Compound	Symmetry	Case	Method	Remark	Result
reaction Ru(chd)(CO)2* → Ru(chd)(CO)* + CO* on Ru/Si-terminated CsCl-type RuSi(110)	-	chd: 1,3-cyclohexadiene	r2SCAN+rVV10//rev-vdW-DF2	the same calculation in rev-vdW-DF2 missed its lab check	intrinsic activation energy of the surface step, from the adsorbed reactant 0.14 eV
stepped W(110) surface with a single Mo adatom at a close-packed step	-	-	transition-state theory on RPBE with r2SCAN+rVV10's prefactor	the same calculation in r2SCAN+rVV10 missed its lab check on barriers	rate constant k(25 °C) per path for hops along the step's lower edge 1.1 s⁻¹; rate constant k(100 °C) per path for hops along the step's lower edge 360 s⁻¹; rate constant k(250 °C) per path for hops along the step's lower edge 260000 s⁻¹; rate constant k(400 °C) per path for hops along the step's lower edge 9.9e+06 s⁻¹
Y4PdGa12 intermetallic	Im-3m, No. 229	at the r2SCAN equilibrium geometry	LAK + Boltzmann transport with a constant mean free path	the same calculation in r2SCAN missed its lab check	Hall carrier density at 295 K from the absolute value of the average Hall coefficient 1.12 ×10²² cm⁻³; carrier Hall mobility normalised to a mean free path of 1 nm at 295 K 2.14 cm² V⁻¹ s⁻¹
Mo-substitutional La in freestanding ML 2H-MoS2	-	-	r2SCAN+rVV10	such values missed their lab check	(-/2-) double acceptor level above the valence band 1.81 eV; (-/2-) double acceptor level below the conduction band -0.04 eV; absolute (-1/-2) transition level (vacuum level = 0) -4.35 eV
hydroxylated anatase TiO2(001) surface (4.7 terminal OH/nm²)	-	C atom (in C11H24HfN3; bonded to H, 2 C and Hf; one of 5 alike) of reacted HfCp(NMe2)3 (turned into C11H24HfN3 (with H from the slab, on O)), adsorbate coverage of 0.78 per nm²	PBEsol ΔSCF on r2SCAN+rVV10 geometries	not checked against measurements; the real surface's full reconstruction is left out; other products may be lower	shift in carbon 1s binding energy from that of carbon bonded to H, 2 C and Hf in gaseous cyclopentadienyltris(dimethylamido)hafnium -0.18 eV
stack of SiO2 on diamond(111)	-	interface #1	HSE06	one small model of the interface; this method missed its lab check	valence band offset (VBM of diamond less that of amorphous SiO2) 3.65 eV; conduction band offset (CBM of amorphous SiO2 less that of diamond) -1.47 eV
polar orthorhombic (Pca21) ZrO2 with Gd on 18.8% of the cation sites and compensating vacancies on 4.69% of the O sites	-	stress-free, one quasi-random Zr26Gd6O61 cell, single domain, axis 1 the long one and 3 along the polarization as counted from fluorite	LDA	not checked against measurements; the polar phase is strongly distorted; a more distorted form of the stress-free polar phase is lower; linear only in small strains	elastic modulus C44 62 GPa; elastic modulus C55 57 GPa; elastic modulus C66 70 GPa
Si–Si scission by OH⁻(aq) at SiF2-Si in a Si(100) cluster model (edge site, H-terminated Si10 cage)	-	3 additional explicit H₂O, etchant at 1 mol L⁻¹, associative reaction path	ωB97M-V/C-PCM//B3LYP-D4	this method missed its lab check; rough, as its top isn't a saddle	largest free energy barrier at 25 °C measured from the reactants or any preceding minimum 43.7 kJ mol⁻¹; common logarithm of the transition-state theory (TST) rate per bond per second in 1 molar etchant at 25 °C 5.1
isolated neutral Br–In atom pair	-	lowest state found, head-on (180° c.m. scattering), c.m. energies	scalar-relativistic MP2	not checked against measurements	minimum approach distance at an energy of 1 eV 1.878 Å; minimum approach distance at an energy of 3 eV 1.808 Å; minimum approach distance at an energy of 10 eV 1.649 Å; minimum approach distance at an energy of 30 eV 1.430 Å; minimum approach distance at an energy of 100 eV 1.151 Å; minimum approach distance at an energy of 300 eV 0.912 Å
amorphous InGaZnO4 (cooled at 270 K/ps)	-	O atom (bonded to 2 Ga and 1 Zn; 2.52 Å from the defect) at interstitial H (charge -1; as H on metal; nearest metals Ga at 1.8 Å, Zn at 1.8 Å, Zn at 2.0 Å, Ga at 2.7 Å and In at 3.5 Å)	r²SCAN	such values missed their lab check; a learned potential made the glass; usually not the lowest form at this charge	¹⁷O NMR quadrupolar coupling parameter C_Q 4.19 MHz; asymmetry parameter of the nuclear quadrupole interaction 0.45
amorphous Si3N4 with 4.3 NH2 and 4.3 NH per nm²	-	reaction N-H* + Ru(EtCp)(dmpd) → N-Ru(EtCp)* + Hdmpd (Ru(EtCp)(dmpd) = (2,4-dimethylpentadienyl)(ethylcyclopentadienyl)ruthenium) at a full inhibitor layer of acetic acid (bound by AcOH + NH2* → C2H3O2* + NH3; 4.3 per nm²), 1.16 nm² cell, gas at 10 Pa	transition-state theory on optB88-vdW//r2SCAN+rVV10	not checked against measurements; from a constrained structure, not a true saddle; its edge-sharing tetrahedra may be unusually reactive; one patch of a glass that a learned potential made; the slab has a lower form; with estimated vibrations	base-10 logarithm of the per-site net rate in s⁻¹ at 150 °C, assuming no competing reactions -22.2; base-10 logarithm of the per-site net rate in s⁻¹ at 250 °C, assuming no competing reactions -18.1; base-10 logarithm of the per-site net rate in s⁻¹ at 350 °C, assuming no competing reactions -15.3
In-Ga-Zn oxide (amorphous, 10:1:1 metal atomic ratio)	-	O vacancy (charge +1; the missing O was bonded to 3 In; nearest metals In at 2.0 Å, In at 2.2 Å, In at 2.3 Å, In at 3.1 Å and In at 3.6 Å)	HSE06	not checked against measurements; a learned potential made the glass; it may ionize in a larger cell	energy relative to the average of the two neighboring charge states (positive if this form is never stable) 0.62 eV
ZrO2 in space group Pca2₁ (No. 29)	-	(111) thin film, -1% biaxial misfit strain, collective polarization reversal passing through the tetragonal structure	HSE06 on r2SCAN+rVV10 geometries	-	calculated E_g (at the transition state) 5.87 eV
sinoite (Si2N2O)	-	H_i defect, spin magnetic moments of 1 and 0 μB in charge states 0 and -1, respectively	r²SCAN	one charge is never the lowest (negative U); one vibration describes it poorly; such values missed their lab check	Huang-Rhys parameter for charge state 0, from the relaxed geometry of charge state -1 40; energy of the effective phonon mode at charge 0, 1D configuration coordinate for the 0/-1 transition 48 meV; Huang-Rhys parameter for charge state -1, from the relaxed geometry of charge state 0 23; energy of the effective phonon mode at charge -1, 1D configuration coordinate for the 0/-1 transition 103 meV
reaction Ru(cymene)* + O* → Ru* + cyclo[C(CH(CH3)2)CH(O)CHC(CH3)CHCH]* on Ru(0001)	-	cymene: p-cymene	rev-vdW-DF2	this method missed its lab check; the saddle is only one stage's, and another may be higher; DFT didn't follow the whole path	energy barrier measured from the isolated adsorbed reactants 2.10 eV
gas-phase reaction SiCl3(OMe) → SiCl2(OMe) + Cl	-	-	PBE0-D3(BJ)	-	length of the Si-Cl bond to the dissociating ligand before dissociation 2.033 Å; total Wiberg-Mayer bond order to the leaving ligand 0.88; relaxed force constant of the bond that breaks 292 N/m; QTAIM charge of the leaving ligand in the reactant -0.76 e; D_e (frozen fragment geometries) 466 kJ mol⁻¹
HfAl2O5 glass	-	one He atom	transition-state theory on rev-vdW-DF2 on r2SCAN+rVV10 geometries	not checked against measurements; a learned potential made the glass; uncertain by an order of magnitude or more; a real film may be far more permeable	decadic logarithm of the gas permeability coefficient in mol/(m s Pa), low-concentration limit, 25 °C, median of 5 model cells -42.7; decadic logarithm of the gas permeability coefficient in mol/(m s Pa), low-concentration limit, 200 °C, median of 5 model cells -31.8; decadic logarithm of the gas permeability coefficient in mol/(m s Pa), low-concentration limit, 400 °C, median of 5 model cells -26.4
3C-SiC	-	V_Si defect, 3C polytype, charge +1, spin 1/2, about C2v symmetry, nucleus: C with 4 Si at 1.89 to 1.90 Å, 2.94 Å from the atom with the most spin, mean of 4 alike	r2SCAN on HSE06 geometries	a lower, rearranged state exists; the state is in doubt; may be spin-contaminated; in a test radical the isotropic part was over 25% off the all-electron value	carbon-13 contact hyperfine coupling 18.0 MHz; dipolar part of the ¹³C hyperfine interaction, (A∥ − A_iso)/2 4.14 MHz
hydroxylated monoclinic HfO2(-111) surface with terminal and bridging OH densities of 2.3 and 2.3 nm⁻², respectively	-	reaction OH* + MeSO3H → O3SMe* + H2O (surface group's replacement), surface supercell of 1.31 nm²	ωB97M-V//r2SCAN+rVV10	not checked against measurements	energy of reaction between isolated reactants and isolated products -1.42 eV; energy of the separated products relative to the separated reactants, at the best site found -1.86 eV; energy change from separated reactants to products still adsorbed on the surface -2.70 eV; energy needed to release the adsorbed product into the gas phase 1.28 eV
an isolated pair of neutral Mn and W atoms	-	lowest electronic state found, head-on collision, by centre-of-mass energy	scalar-relativistic MP2	not checked against measurements; lacks spin-orbit coupling, which matters here	minimum approach distance at an energy of 100 eV 1.027 Å
amorphous Ga2O3	-	O atom (bonded to 4 Ga at 1.98 to 2.15 Å), defect-free, quenched sample 2	HSE06 on r2SCAN geometries	such values missed their lab check; a learned potential made the glass; the sign means little, as η is near 1	¹⁷O NMR quadrupolar coupling parameter C_Q 2.78 MHz
the reaction Rh(acac)3(g) + 1/2 (CH3)3CNH2(g) → Rh(s) + 3 Hacac(g) + 1/2 CH3CCH(g) + 1/2 HCN(g)	-	Hacac: acetylacetone (enol), acac: acetylacetonate	RPBE//rev-vdW-DF2	this method missed its lab check, putting depositions too far uphill	reaction energy (electronic) 1.11 eV; free energy change of the reaction at 200 °C, 1 bar of each gas -1.35 eV; free energy change of the reaction at 300 °C, 1 bar of each gas -1.80 eV; free energy change of the reaction at 400 °C, 1 bar of each gas -2.25 eV
amorphous gallium zinc oxide with an atomic Ga:Zn ratio of 2:1	-	Ga atom (bonded to 4 O at 1.82 to 1.87 Å) (the lower in coupling of 2 such), quenched, defect-free, sample ID 1	HSE06 on r2SCAN geometries	such values missed their lab check; a learned potential made the glass	C_Q(⁷¹Ga) 14.7 MHz
an adlayer of CH3 on Al/Ni-terminated NiAl(110)	-	0.94 nm² cell	rev-vdW-DF2	-	Φ at 1.1 adsorbates per nm² 4.52 eV; average Bader charge per adsorbate at a coverage of 1.1 nm⁻² -0.57 e; Φ at 7.5 adsorbates per nm² 4.01 eV; average Bader charge per adsorbate at a coverage of 7.5 nm⁻² -0.61 e; Φ at 8.5 adsorbates per nm² 4.11 eV; average Bader charge per adsorbate at a coverage of 8.5 nm⁻² -0.61 e